rhombohedral K6Si2O7 (R-3) / a search for other structures (PBEsol, from learned potentials' guesses) / energy above this phase of the most stable alternative polymorph from a structure search 9 meV per atom
cubic AlLiC (F-43m) / the learned potential PET-MAD / energy above this phase of the most stable alternative polymorph from a structure search -26 meV per atom